Relaxed structures from a DFT study of C on O's site next to a vacancy of O in Ga2O3 (C2/m)

They can include metastable forms and reference structures, such as a clean host or a free molecule. Learned potentials proposed many of the starting structures, and made any amorphous part.

A periodic cell (CGa68O100, charge -2), relaxed in HSE06:
169
Lattice="-3.3507 -4.5598 -11.2842 -1.3888 -12.1593 5.641 -10.8679 6.0797 -5.6454" pbc="T T T"
Ga -13.5 1.508 -15.267
O -13.057 -4.569 -13.491
O -13.02 -1.513 -13.501
O -13.052 1.523 -13.492
Ga -10.185 -2.939 -12.96
Ga -10.114 0.262 -12.932
O -9.253 -1.394 -12.758
O -9.223 -4.499 -12.656
Ga -13.399 -6.091 -12.325
Ga -13.364 -3.03 -12.337
Ga -13.364 0.001 -12.336
O -5.386 -4.608 -11.653
O -11.523 -6.082 -11.64
O -11.518 -3.045 -11.646
O -11.521 0.011 -11.624
O -13.585 -7.601 -10.926
O -7.453 -6.1 -10.906
O -13.582 -4.577 -10.919
O -7.447 -3.139 -10.878
O -13.551 -1.513 -10.932
Ga -5.545 -3.047 -10.264
Ga -11.702 -10.646 -10.248
Ga -11.697 -7.622 -10.219
Ga -5.547 -6.08 -10.238
Ga -11.696 -4.573 -10.228
Ga -11.674 -1.509 -10.241
Ga -11.707 1.527 -10.235
O -9.775 -7.62 -9.916
O -3.626 -6.09 -9.91
O -9.79 -4.578 -9.898
O -9.813 -1.54 -9.865
O -9.827 1.555 -9.916
Ga -8.759 0.012 -9.702
Ga -8.8 -9.144 -9.616
Ga -8.799 -6.095 -9.617
Ga -8.799 -3.043 -9.625
O -12.039 -12.143 -9.101
O -12.027 -9.133 -9.093
O -5.886 -7.604 -9.074
O -12.025 -6.105 -9.072
O -5.864 -4.578 -9.073
O -12.049 -3.057 -9.082
O -12.057 0.002 -9.066
O -12.072 3.054 -9.065
O -5.849 -1.588 -9.02
O -8.155 -12.158 -8.003
O -8.396 -0.009 -7.852
O -8.432 -9.193 -7.82
O -8.368 -6.125 -7.838
O -8.355 -3.067 -7.84
Ga -5.334 -10.613 -7.335
Ga -11.514 -9.397 -7.295
Ga -5.414 -7.59 -7.299
Ga -11.562 -6.19 -7.3
Ga -5.411 -4.562 -7.303
Ga -11.56 -3.091 -7.32
Ga -5.41 -1.532 -7.263
Ga -11.548 -0.019 -7.314
Ga -11.569 3.034 -7.308
O -4.37 -9.078 -7.055
O -4.427 -12.175 -7.038
O -10.62 -7.74 -7.011
O -4.415 -6.077 -7.015
O -10.597 -4.628 -7.02
O -4.427 -3.052 -6.97
O -10.596 -1.557 -7.001
O -10.587 1.516 -7.008
O -10.574 4.55 -7.023
Ga -8.682 -13.577 -6.668
Ga -8.425 -10.732 -6.674
Ga -8.707 -7.642 -6.658
Ga -8.68 -4.585 -6.689
Ga -2.512 -3.031 -6.694
Ga -8.676 -1.524 -6.713
Ga -8.664 1.509 -6.715
O -6.625 -10.422 -6.063
O -6.698 -13.846 -6.026
O -12.929 -9.096 -5.997
O -6.762 -7.544 -6.026
O -12.913 -6.085 -6.011
O -6.771 -4.554 -6.019
O -6.782 -1.523 -6
O -6.782 1.517 -6.008
C -8.796 -12.112 -5.368
O -8.835 -6.059 -5.281
O -2.709 -4.548 -5.272
O -8.832 -3.045 -5.281
O -2.716 -1.497 -5.271
O -8.83 -0.006 -5.28
O -8.826 3.04 -5.298
O -8.794 -8.99 -5.221
Ga -6.908 -9.086 -4.602
Ga -13.075 -7.609 -4.608
Ga -6.925 -6.063 -4.62
Ga -6.948 -3.024 -4.6
Ga -6.949 0.014 -4.597
Ga -6.953 3.058 -4.576
Ga -7.052 -12.171 -4.497
O -5.011 -15.226 -4.265
O -5.086 -12.157 -4.284
O -4.991 -9.077 -4.272
O -11.173 -7.592 -4.256
O -5.01 -6.053 -4.272
O -11.153 -4.562 -4.283
O -5.036 -3.015 -4.256
O -11.148 -1.518 -4.278
O -5.038 0.018 -4.26
O -11.138 1.525 -4.277
Ga -4.086 -13.672 -3.997
Ga -4.086 -10.642 -3.994
Ga -10.172 -9.125 -4.003
Ga -4.01 -7.568 -3.986
Ga -10.171 -6.084 -3.986
Ga -4.038 -4.53 -3.976
Ga -10.171 -3.042 -3.984
Ga -4.044 -1.496 -3.966
Ga -10.159 0.001 -3.982
Ga -10.145 3.04 -3.983
O -7.193 -10.559 -3.389
O -7.229 -7.555 -3.44
O -7.267 -4.545 -3.447
O -7.287 -1.506 -3.435
O -7.307 1.526 -3.45
O -3.623 -13.662 -2.217
O -3.615 -10.638 -2.214
O -9.722 -9.128 -2.22
O -3.566 -7.574 -2.213
O -9.69 -6.091 -2.221
O -3.601 -4.527 -2.193
O -9.697 -3.045 -2.214
O -3.619 -1.488 -2.185
O -3.644 1.565 -2.177
Ga -6.809 -7.571 -1.667
Ga -6.824 -4.533 -1.669
Ga -6.835 -1.472 -1.658
Ga -6.798 -10.604 -1.622
O -5.827 -6.047 -1.365
O -11.929 -4.587 -1.418
O -5.853 -3.005 -1.37
O -5.843 -12.149 -1.341
O -5.811 -9.078 -1.347
Ga -3.905 -9.105 -1.064
Ga -10.047 -7.612 -1.068
Ga -3.91 -6.062 -1.051
Ga -10.046 -4.571 -1.061
Ga -3.932 -12.152 -1.042
Ga -3.943 -3.013 -1.028
Ga -3.954 0.043 -1.022
O -2.034 -9.133 -0.378
O -8.165 -7.597 -0.391
O -2.026 -6.067 -0.371
O -8.171 -4.556 -0.382
O -2.041 -3.042 -0.358
O -4.063 -7.586 0.323
O -10.224 -6.088 0.334
O -4.091 -10.631 0.374
O -4.093 -4.561 0.381
Ga -2.199 -10.647 1.038
Ga -2.193 -7.597 1.043
Ga -2.185 -4.551 1.035
O -6.427 -9.121 1.326
O -6.438 -6.095 1.357
Ga -5.425 -7.609 1.597
Ga -5.433 -10.622 1.683
O -2.552 -12.159 2.205
O -2.497 -9.125 2.183
O -2.485 -6.065 2.187
Ga -2.086 -12.168 3.98
Ga -2.075 -9.143 3.972

A periodic cell (CGa68O100, charge -1, net moment 1 μB), relaxed in HSE06:
169
Lattice="-3.3507 -4.5598 -11.2842 -1.3888 -12.1593 5.641 -10.8679 6.0797 -5.6454" pbc="T T T"
Ga -13.527 -1.516 -15.259
Ga -13.532 1.515 -15.265
O -13.062 -4.557 -13.48
O -13.076 -1.525 -13.484
O -13.104 1.499 -13.486
Ga -10.181 -3.038 -12.94
Ga -10.175 -0.004 -12.946
O -9.193 -4.558 -12.656
O -9.184 -1.523 -12.654
Ga -13.405 -6.075 -12.308
Ga -13.406 -3.044 -12.321
Ga -13.426 -0.011 -12.325
O -11.515 -6.067 -11.625
O -5.404 -4.567 -11.622
O -11.519 -3.038 -11.643
O -11.514 -0.024 -11.646
O -13.569 -7.592 -10.91
O -7.453 -6.09 -10.928
O -13.572 -4.56 -10.915
O -7.44 -3.035 -10.924
O -13.579 -1.528 -10.918
Ga -11.67 1.49 -10.251
Ga -11.691 -10.632 -10.237
Ga -11.687 -7.584 -10.2
Ga -5.561 -6.082 -10.248
Ga -11.679 -4.576 -10.201
Ga -5.558 -3.048 -10.236
Ga -11.676 -1.528 -10.247
O -9.765 -7.604 -9.919
O -3.652 -6.085 -9.908
O -9.758 -4.556 -9.918
O -9.761 -1.525 -9.909
O -9.748 1.506 -9.908
Ga -8.778 -9.119 -9.627
Ga -8.789 -6.083 -9.617
Ga -8.771 -3.042 -9.618
Ga -8.766 -0.012 -9.621
O -12.055 -12.144 -9.068
O -12.023 -9.122 -9.078
O -5.893 -7.608 -9.094
O -5.921 -4.573 -9.084
O -12.013 -3.034 -9.085
O -5.877 -1.52 -9.078
O -12.011 -0.008 -9.079
O -11.977 3.052 -9.118
O -11.984 -6.078 -9.037
O -8.307 -12.169 -7.858
O -8.301 -9.133 -7.857
O -8.294 -6.084 -7.856
O -8.298 -3.035 -7.849
O -8.308 0.003 -7.846
Ga -5.431 -10.655 -7.312
Ga -11.529 -9.127 -7.318
Ga -5.451 -7.619 -7.313
Ga -5.477 -4.586 -7.311
Ga -11.527 -3.03 -7.322
Ga -5.41 -1.514 -7.298
Ga -11.549 0.012 -7.306
Ga -11.557 3.063 -7.334
Ga -11.626 -6.081 -7.183
O -4.446 -12.175 -7.03
O -10.555 -10.658 -7.025
O -4.45 -9.131 -7.023
O -10.541 -7.617 -7.036
O -4.474 -6.098 -7.015
O -10.543 -4.544 -7.039
O -4.497 -3.076 -7.022
O -10.551 -1.502 -7.025
O -10.57 1.539 -7.026
O -10.574 4.576 -7.002
Ga -8.655 -13.685 -6.694
Ga -8.649 -10.65 -6.696
Ga -8.664 -7.605 -6.7
Ga -8.67 -4.566 -6.699
Ga -2.592 -3.062 -6.68
Ga -8.644 -1.516 -6.691
Ga -8.656 1.518 -6.678
O -6.769 -13.689 -6.024
O -6.768 -10.656 -6.013
O -12.892 -9.227 -6.047
O -6.787 -7.611 -6.013
O -6.8 -4.572 -6
O -6.764 -1.506 -6.002
O -6.766 1.517 -5.992
C -12.98 -6.081 -5.809
O -8.817 -12.174 -5.283
O -8.812 -9.152 -5.283
O -8.838 -6.086 -5.292
O -2.712 -4.615 -5.271
O -8.818 -3.012 -5.282
O -2.799 -1.714 -5.251
O -8.824 0.014 -5.279
O -8.834 3.042 -5.27
Ga -13.004 -7.711 -4.776
Ga -6.932 -12.166 -4.602
Ga -6.946 -9.125 -4.598
Ga -6.967 -6.078 -4.6
Ga -6.964 -3.041 -4.59
Ga -6.938 0.007 -4.594
Ga -6.966 3.054 -4.584
O -5.045 -15.214 -4.288
O -5.028 -12.162 -4.289
O -5.045 -9.11 -4.299
O -5.057 -6.083 -4.271
O -11.137 -1.506 -4.269
O -11.154 1.522 -4.276
O -11.102 -7.639 -4.186
O -11.1 -4.52 -4.191
O -5.088 -3.073 -4.236
O -5.04 0.003 -4.249
Ga -4.059 -13.693 -3.987
Ga -4.061 -10.631 -3.986
Ga -10.122 -9.149 -3.954
Ga -4.061 -7.596 -3.982
Ga -10.172 -6.079 -3.977
Ga -4.059 -4.569 -3.987
Ga -4.09 -1.551 -3.98
Ga -10.158 0.012 -3.973
Ga -10.125 -3.01 -3.95
O -7.268 -10.65 -3.433
O -7.31 -7.598 -3.45
O -7.327 -4.562 -3.434
O -7.299 -1.51 -3.431
O -7.297 1.524 -3.428
O -3.64 -13.735 -2.222
O -3.636 -10.582 -2.224
O -9.676 -9.131 -2.177
O -3.62 -7.579 -2.207
O -9.687 -6.076 -2.197
O -3.593 -4.553 -2.213
O -9.676 -3.017 -2.175
O -3.59 -1.515 -2.211
O -3.586 1.511 -2.21
Ga -6.806 -10.645 -1.652
Ga -6.868 -7.575 -1.673
Ga -6.85 -4.546 -1.665
Ga -6.841 -1.513 -1.654
O -5.803 -12.158 -1.356
O -5.886 -9.085 -1.387
O -5.862 -6.065 -1.38
O -11.957 -4.572 -1.369
O -5.849 -3.033 -1.379
Ga -10.056 -7.588 -1.051
Ga -3.933 -3.035 -1.052
Ga -3.858 -12.159 -1.048
Ga -3.981 -9.097 -1.041
Ga -3.943 -6.067 -1.05
Ga -10.046 -4.558 -1.045
Ga -3.93 -0.003 -1.045
O -2.022 -9.013 -0.407
O -8.183 -7.582 -0.351
O -2.03 -6.056 -0.372
O -8.171 -4.551 -0.351
O -2.035 -3.037 -0.384
O -4.188 -10.444 0.388
O -4.097 -7.546 0.361
O -10.225 -6.073 0.37
O -4.092 -4.552 0.352
Ga -2.134 -10.529 0.867
Ga -2.189 -7.573 1.028
Ga -2.195 -4.555 1.027
O -6.473 -9.081 1.409
O -6.427 -6.072 1.377
Ga -5.477 -10.605 1.662
Ga -5.435 -7.59 1.654
O -2.497 -9.133 2.164
O -2.532 -6.074 2.196
Ga -2.127 -12.156 3.942
Ga -2.079 -9.143 3.95

A periodic cell (CGa68O100, charge +3, net moment 1 μB), relaxed in HSE06:
169
Lattice="-3.3507 -4.5598 -11.2842 -1.3888 -12.1593 5.641 -10.8679 6.0797 -5.6454" pbc="T T T"
Ga -13.513 -1.52 -15.259
Ga -13.513 1.503 -15.258
O -13.026 -4.541 -13.499
O -13.037 -1.465 -13.467
O -13.066 1.489 -13.455
Ga -10.204 -3.032 -12.941
O -9.198 -4.542 -12.65
O -9.183 -1.562 -12.509
Ga -13.355 -6.087 -12.348
Ga -13.358 -3.031 -12.34
O -11.499 -6.085 -11.645
O -5.392 -4.559 -11.637
O -11.513 -3.001 -11.606
O -13.538 -7.625 -10.926
O -7.447 -6.085 -10.926
O -13.537 -4.545 -10.932
O -7.422 -3.052 -10.884
O -13.467 -1.411 -10.931
C -9.89 1.371 -10.729
Ga -11.696 -10.636 -10.32
Ga -11.669 -7.619 -10.242
Ga -5.564 -6.094 -10.234
Ga -11.675 -4.621 -10.225
Ga -5.525 -3.071 -10.215
Ga -11.8 1.609 -10.163
Ga -11.684 -1.667 -10.067
O -9.769 -7.606 -9.91
O -3.653 -6.089 -9.872
O -9.776 -4.568 -9.9
O -9.78 -1.534 -9.9
Ga -8.757 0.002 -9.686
Ga -8.78 -9.115 -9.637
Ga -8.779 -6.086 -9.621
Ga -8.779 -3.06 -9.605
O -11.925 -12.127 -9.08
O -11.991 -9.173 -9.069
O -5.936 -7.629 -9.09
O -12.028 -6.121 -9.069
O -5.924 -4.574 -9.086
O -5.862 -1.529 -9.087
O -11.954 -0.024 -9.122
O -12.038 3.078 -9.056
O -12.06 -3.132 -9.006
O -8.805 -12.049 -7.855
O -8.356 0.013 -7.908
Ga -10.738 -12.183 -7.757
O -8.436 -9.159 -7.826
O -8.333 -6.098 -7.841
O -8.314 -3.053 -7.841
Ga -5.313 -10.636 -7.327
Ga -11.74 -9.046 -7.297
Ga -5.505 -7.639 -7.322
Ga -11.581 -6.087 -7.292
Ga -5.527 -4.543 -7.314
Ga -5.439 -1.512 -7.301
Ga -11.552 -0.013 -7.306
Ga -11.573 3.054 -7.274
Ga -11.548 -3.071 -7.237
O -10.571 1.522 -7.114
O -4.384 -12.171 -7.025
O -4.399 -9.082 -7.02
O -10.618 -7.635 -6.994
O -4.575 -6.087 -7.023
O -10.571 -4.59 -6.993
O -4.48 -3.06 -7.015
O -10.572 -1.535 -7.033
O -10.587 4.566 -7.002
Ga -2.756 -6.078 -6.751
Ga -8.702 -7.592 -6.686
Ga -8.677 -4.57 -6.676
Ga -2.597 -3 -6.72
Ga -8.658 -1.525 -6.707
Ga -8.668 1.502 -6.703
Ga -8.634 -13.776 -6.577
Ga -8.47 -10.589 -6.59
O -10.902 -10.681 -6.442
O -6.762 -13.652 -6.038
O -6.676 -10.656 -6.038
O -13.041 -8.986 -6.035
O -6.809 -7.646 -6.006
O -12.924 -6.059 -5.998
O -6.814 -4.57 -5.988
O -6.789 -1.505 -6.018
O -6.778 1.537 -6.028
O -8.749 -12.165 -5.302
O -8.801 -9.165 -5.276
O -8.851 -6.114 -5.274
O -2.679 -4.645 -5.292
O -8.835 -3.039 -5.284
O -2.752 -1.494 -5.276
O -8.825 0.016 -5.313
O -8.833 3.052 -5.292
Ga -6.952 3.025 -4.657
Ga -6.87 -12.177 -4.571
Ga -6.871 -9.094 -4.57
Ga -13.111 -7.549 -4.606
Ga -6.962 -6.077 -4.592
Ga -6.962 -3.036 -4.589
Ga -6.943 0.007 -4.596
O -5.013 -15.213 -4.258
O -4.985 -12.155 -4.296
O -4.965 -9.097 -4.291
O -11.178 -7.643 -4.281
O -5.033 -6.086 -4.294
O -11.173 -4.56 -4.256
O -5.039 -3.04 -4.291
O -11.137 -1.517 -4.266
O -5.047 0.027 -4.26
O -11.144 1.521 -4.279
Ga -4.021 -13.684 -4.002
Ga -4.002 -10.636 -3.982
Ga -10.167 -9.155 -4.025
Ga -4.002 -7.569 -3.993
Ga -10.203 -6.098 -3.983
Ga -4.078 -4.559 -3.985
Ga -10.16 -3.051 -3.976
Ga -4.077 -1.505 -3.975
Ga -10.145 0.002 -3.99
O -7.222 -10.628 -3.459
O -7.275 -7.601 -3.442
O -7.283 -4.565 -3.436
O -7.283 -1.509 -3.442
O -7.285 1.552 -3.439
O -9.766 -9.163 -2.257
O -3.606 -13.666 -2.223
O -3.583 -10.64 -2.203
O -3.54 -7.587 -2.223
O -9.724 -6.097 -2.213
O -3.558 -4.553 -2.229
O -9.679 -3.051 -2.21
O -3.595 -1.521 -2.208
O -3.586 1.53 -2.186
Ga -6.803 -10.626 -1.668
Ga -6.811 -7.591 -1.678
Ga -6.817 -4.561 -1.668
Ga -6.809 -1.515 -1.669
O -5.843 -12.154 -1.378
O -5.822 -9.103 -1.352
O -5.822 -6.08 -1.364
O -11.956 -4.562 -1.368
O -5.833 -3.042 -1.38
Ga -3.901 -9.121 -1.074
Ga -10.075 -7.609 -1.074
Ga -3.9 -6.064 -1.077
Ga -10.051 -4.563 -1.066
Ga -3.929 -3.039 -1.051
Ga -3.941 -12.149 -1.042
Ga -3.931 -0.022 -1.045
O -8.172 -7.62 -0.397
O -2.016 -6.071 -0.366
O -8.16 -4.579 -0.366
O -2.044 -3.045 -0.351
O -2.035 -9.113 -0.334
O -4.044 -7.582 0.326
O -4.099 -10.614 0.37
O -10.217 -6.103 0.366
O -4.09 -4.578 0.353
Ga -2.163 -7.594 1.047
Ga -2.199 -4.568 1.038
Ga -2.221 -10.618 1.066
O -6.426 -9.094 1.43
O -6.441 -6.075 1.381
Ga -5.404 -7.576 1.503
Ga -5.423 -10.633 1.675
O -2.553 -12.141 2.217
O -2.581 -9.082 2.223
O -2.551 -6.087 2.219
Ga -2.093 -12.15 3.991
Ga -2.044 -9.116 3.973

A periodic cell (CGa68O100, charge +4), relaxed in HSE06:
169
Lattice="-3.3507 -4.5598 -11.2842 -1.3888 -12.1593 5.641 -10.8679 6.0797 -5.6454" pbc="T T T"
Ga -13.46 1.544 -15.247
O -13.009 -4.558 -13.541
O -13.015 -1.529 -13.501
O -13.037 1.536 -13.452
Ga -10.144 -3.027 -12.958
Ga -10.195 0.041 -12.946
O -9.137 -4.548 -12.691
O -9.197 -1.486 -12.673
Ga -13.363 -6.082 -12.442
Ga -13.374 -3.046 -12.384
Ga -13.377 -0.051 -12.328
O -11.464 -6.094 -11.654
O -5.344 -4.528 -11.656
O -11.488 -3.063 -11.671
O -11.52 -0.002 -11.615
O -13.509 -7.566 -11.034
O -13.497 -4.615 -11.005
O -7.364 -6.062 -10.919
O -7.433 -3.038 -10.907
O -13.547 -1.565 -10.915
Ga -11.61 -7.676 -10.403
Ga -11.695 -10.643 -10.256
Ga -11.611 -4.54 -10.347
Ga -5.483 -6.052 -10.209
Ga -5.537 -3.03 -10.245
Ga -11.68 -1.576 -10.219
Ga -11.685 1.377 -10.131
O -9.74 -7.568 -9.924
O -3.588 -6.046 -9.906
O -9.72 -4.582 -9.931
O -9.781 -1.55 -9.905
O -9.798 1.502 -9.912
Ga -8.671 -6.078 -9.655
Ga -8.77 -9.105 -9.606
Ga -8.758 -3.041 -9.601
Ga -8.81 -0.021 -9.609
O -12.058 -12.137 -9.084
O -12.05 -9.068 -9.135
O -5.842 -4.532 -9.071
O -12.037 -3.121 -9.101
O -5.93 -1.524 -9.107
O -5.868 -7.547 -9.036
O -12.048 -0.102 -9.02
O -12.031 2.918 -9.013
O -14.195 -7.193 -8.163
Ga -11.159 -6.079 -8.118
O -8.354 -6.085 -7.861
O -8.352 -12.126 -7.815
O -8.338 -9.097 -7.837
O -8.306 -3.057 -7.836
O -8.34 -0.032 -7.842
Ga -5.446 -13.629 -7.257
Ga -5.455 -10.602 -7.269
Ga -11.601 -9.03 -7.342
Ga -5.413 -7.58 -7.262
Ga -5.395 -4.547 -7.294
Ga -11.589 -3.153 -7.316
Ga -5.531 -1.557 -7.347
Ga -11.568 -0.082 -7.25
Ga -11.539 2.984 -7.233
O -10.612 -7.513 -7.065
O -10.594 4.551 -7.083
O -4.433 -12.12 -7.008
O -10.64 -10.569 -7.019
O -4.426 -9.112 -6.96
O -4.406 -6.064 -6.986
O -10.586 -4.657 -7.049
O -4.383 -2.986 -7.034
O -10.616 -1.622 -6.984
O -10.583 1.449 -6.989
Ga -8.715 -10.597 -6.685
Ga -8.689 -7.59 -6.678
Ga -8.661 -4.575 -6.685
Ga -8.696 -1.551 -6.69
Ga -8.68 1.497 -6.695
Ga -8.691 -13.64 -6.64
Ga -2.573 -3.199 -6.512
O -12.99 -8.935 -6.065
O -6.785 -13.66 -5.986
O -6.799 -10.613 -5.99
O -6.772 -7.601 -5.988
O -6.751 -4.567 -6.017
O -6.785 -1.541 -5.998
O -6.795 1.519 -6.008
O -8.872 -12.144 -5.278
O -8.86 -9.1 -5.292
O -8.819 -6.083 -5.288
O -8.827 -3.058 -5.287
O -8.828 -0.026 -5.287
O -8.836 3.038 -5.296
O -2.678 -4.608 -5.205
O -2.745 -1.623 -5.126
Ga -7.015 -12.14 -4.605
Ga -6.959 -9.105 -4.61
Ga -6.93 -6.104 -4.591
Ga -6.949 -3.074 -4.609
Ga -6.944 -0.012 -4.643
Ga -6.977 3.064 -4.606
Ga -13.068 -7.783 -4.45
O -4.864 -0.004 -4.41
Ga -4.061 -13.639 -4.255
O -5.1 -12.157 -4.345
Ga -4.074 -10.668 -4.261
O -11.19 -7.626 -4.329
O -11.195 -4.55 -4.33
O -5.032 -3.109 -4.278
O -11.185 -1.509 -4.273
O -4.988 -15.171 -4.232
O -5.016 -9.148 -4.201
O -5.01 -6.135 -4.239
O -11.156 1.539 -4.248
Ga -10.208 -6.09 -4.059
Ga -10.18 -9.141 -3.99
Ga -10.185 -3.034 -4.033
Ga -10.175 0.012 -4.012
Ga -10.155 3.054 -3.984
Ga -3.998 -7.636 -3.942
Ga -4.054 -4.62 -3.926
Ga -4.148 -1.61 -3.81
O -7.341 -10.617 -3.465
O -7.16 -1.515 -3.458
O -7.172 1.499 -3.467
O -7.269 -7.619 -3.423
O -7.26 -4.583 -3.446
O -3.349 -11.022 -2.507
O -9.761 -6.098 -2.274
O -9.693 -3.046 -2.275
O -9.741 -9.142 -2.216
O -3.562 -7.626 -2.151
O -3.549 -4.555 -2.175
O -3.53 -1.513 -2.137
O -3.56 1.551 -2.142
C -3.432 -12.15 -1.924
Ga -6.921 -10.601 -1.709
Ga -6.795 -7.609 -1.659
Ga -6.764 -4.573 -1.692
Ga -6.763 -1.518 -1.672
O -5.966 -12.158 -1.454
O -5.787 -9.169 -1.385
O -5.798 -6.098 -1.357
O -11.98 -4.535 -1.433
O -5.791 -3.043 -1.373
Ga -10.055 -7.605 -1.086
Ga -10.038 -4.583 -1.147
Ga -3.902 -6.045 -1.024
Ga -3.886 -3.046 -0.992
Ga -3.895 0.023 -0.982
Ga -3.974 -8.972 -0.867
O -2.122 -9.306 -0.408
O -8.165 -7.602 -0.389
O -8.144 -4.57 -0.43
Ga -4.536 -12.162 -0.293
O -2.044 -6.101 -0.313
O -2.006 -3.04 -0.31
O -10.212 -6.055 0.319
O -4.088 -7.558 0.44
O -4.071 -4.536 0.389
O -4.147 -10.536 0.512
Ga -2.211 -7.468 1.141
Ga -2.194 -4.496 1.1
Ga -2.209 -10.469 1.19
O -6.451 -9.051 1.354
O -6.442 -6.036 1.368
Ga -5.474 -7.542 1.714
Ga -5.561 -10.546 1.823
O -2.492 -12.16 2.059
O -2.569 -9.003 2.256
O -2.57 -5.995 2.257
Ga -2.079 -12.156 3.937

A periodic cell (CGa68O100, charge +2), relaxed in HSE06:
169
Lattice="-3.3507 -4.5598 -11.2842 -1.3888 -12.1593 5.641 -10.8679 6.0797 -5.6454" pbc="T T T"
Ga -13.507 1.503 -15.265
O -13.029 -4.545 -13.507
O -13.037 -1.467 -13.471
O -13.059 1.485 -13.464
Ga -10.213 -3.026 -12.943
O -9.205 -4.537 -12.65
O -9.201 -1.557 -12.506
Ga -13.364 -6.086 -12.349
Ga -13.367 -3.037 -12.345
O -11.505 -6.089 -11.648
O -5.392 -4.562 -11.642
O -11.528 -3.021 -11.612
O -13.543 -7.627 -10.925
O -7.446 -6.086 -10.923
O -13.551 -4.557 -10.936
O -7.425 -3.063 -10.889
O -13.475 -1.428 -10.935
C -9.817 1.426 -10.618
Ga -11.698 -10.638 -10.31
Ga -11.673 -7.631 -10.23
Ga -5.559 -6.092 -10.24
Ga -11.682 -4.632 -10.229
Ga -5.524 -3.068 -10.227
Ga -11.729 1.603 -10.166
Ga -11.698 -1.683 -10.057
O -9.768 -7.617 -9.912
O -3.65 -6.088 -9.876
O -9.781 -4.597 -9.897
O -9.81 -1.616 -9.883
Ga -8.858 -0.025 -9.74
Ga -8.776 -9.125 -9.63
Ga -8.775 -6.105 -9.612
Ga -8.775 -3.096 -9.601
O -11.911 -12.133 -9.075
O -11.98 -9.176 -9.053
O -5.929 -7.624 -9.092
O -12.032 -6.129 -9.068
O -5.916 -4.572 -9.09
O -5.849 -1.538 -9.086
O -11.99 -0.045 -9.112
O -12.066 3.081 -9.062
O -12.087 -3.155 -9.004
O -8.812 -12.06 -7.854
O -8.385 -0.012 -7.943
O -8.421 -9.16 -7.827
O -8.322 -6.103 -7.835
O -8.304 -3.07 -7.838
Ga -10.768 -12.143 -7.7
Ga -5.342 -10.638 -7.321
Ga -11.681 -9.075 -7.271
Ga -5.497 -7.634 -7.324
Ga -11.58 -6.095 -7.291
Ga -5.514 -4.54 -7.317
Ga -5.427 -1.517 -7.302
Ga -11.557 -0.022 -7.312
Ga -11.576 3.055 -7.291
Ga -11.553 -3.081 -7.242
O -10.582 1.518 -7.118
O -4.394 -12.169 -7.03
O -4.406 -9.09 -7.027
O -10.6 -7.625 -6.993
O -4.561 -6.084 -7.03
O -10.57 -4.594 -6.996
O -4.463 -3.062 -7.012
O -10.58 -1.546 -7.027
O -10.592 4.568 -7.003
Ga -8.663 1.501 -6.768
Ga -8.688 -7.599 -6.667
Ga -2.743 -6.075 -6.746
Ga -8.673 -4.575 -6.668
Ga -2.57 -3.001 -6.728
Ga -8.657 -1.522 -6.731
Ga -8.644 -13.761 -6.579
Ga -8.526 -10.579 -6.562
O -10.832 -10.648 -6.472
O -13.03 -8.969 -6.053
O -6.761 -13.674 -6.04
O -6.705 -10.662 -6.041
O -6.789 -7.62 -6.003
O -12.931 -6.043 -6.008
O -6.798 -4.562 -5.988
O -6.783 -1.508 -6.025
O -6.789 1.534 -6.046
O -8.75 -12.195 -5.3
O -8.782 -9.114 -5.272
O -8.836 -6.09 -5.27
O -2.638 -4.652 -5.296
O -8.83 -3.036 -5.284
O -2.748 -1.486 -5.281
O -8.825 0.015 -5.327
O -8.829 3.056 -5.301
Ga -6.957 3.028 -4.657
Ga -6.898 -12.175 -4.573
Ga -6.902 -9.084 -4.565
Ga -13.106 -7.546 -4.61
Ga -6.943 -6.066 -4.593
Ga -6.951 -3.032 -4.595
Ga -6.95 0.009 -4.61
O -5.012 -15.217 -4.266
O -5.002 -12.154 -4.307
O -4.979 -9.094 -4.299
O -11.198 -7.578 -4.276
O -5.011 -6.07 -4.297
O -11.174 -4.544 -4.257
O -5.021 -3.043 -4.291
O -11.14 -1.512 -4.267
O -5.05 0.023 -4.264
O -11.142 1.525 -4.282
Ga -10.287 -9.186 -4.091
Ga -4.034 -13.68 -4.009
Ga -4.022 -10.635 -3.989
Ga -4.01 -7.571 -3.994
Ga -10.193 -6.081 -3.983
Ga -4.035 -4.553 -3.991
Ga -10.156 -3.041 -3.98
Ga -4.069 -1.502 -3.978
Ga -10.141 0.006 -4.003
Ga -10.154 3.043 -3.985
O -7.219 -10.626 -3.458
O -7.25 -7.579 -3.438
O -7.272 -4.555 -3.435
O -7.278 -1.508 -3.447
O -7.289 1.549 -3.445
O -9.791 -9.148 -2.297
O -3.622 -13.657 -2.232
O -3.599 -10.636 -2.21
O -3.553 -7.588 -2.22
O -9.713 -6.086 -2.212
O -3.557 -4.549 -2.222
O -9.684 -3.048 -2.21
O -3.603 -1.513 -2.206
O -3.601 1.536 -2.188
Ga -6.805 -10.624 -1.673
Ga -6.808 -7.584 -1.672
Ga -6.816 -4.553 -1.666
Ga -6.814 -1.51 -1.671
O -5.845 -12.151 -1.375
O -5.825 -9.1 -1.358
O -5.82 -6.071 -1.362
O -11.955 -4.564 -1.375
O -5.833 -3.034 -1.378
Ga -3.909 -9.12 -1.071
Ga -10.068 -7.625 -1.11
Ga -3.903 -6.062 -1.072
Ga -10.051 -4.566 -1.061
Ga -3.942 -12.147 -1.047
Ga -3.929 -3.035 -1.05
Ga -3.937 -0.013 -1.044
O -8.173 -7.617 -0.4
O -2.019 -6.073 -0.365
O -8.159 -4.574 -0.363
O -2.042 -3.042 -0.354
O -2.041 -9.111 -0.337
O -4.055 -7.582 0.334
O -4.103 -10.61 0.366
O -10.212 -6.099 0.364
O -4.088 -4.574 0.355
Ga -2.169 -7.591 1.047
Ga -2.196 -4.566 1.036
Ga -2.221 -10.616 1.062
O -6.429 -9.107 1.401
O -6.439 -6.076 1.37
Ga -5.418 -7.586 1.519
Ga -5.428 -10.636 1.672
O -2.577 -12.129 2.214
O -2.584 -9.081 2.221
O -2.551 -6.084 2.215
Ga -2.095 -12.151 3.981
Ga -2.048 -9.119 3.972
